First-principles data

rhombohedral K2SeBr3Cl3 in #166
functional: revPBE+D3
remark: doubtful: it includes the strain energy of another functional's geometry
formation energy: -1.30 eV/atom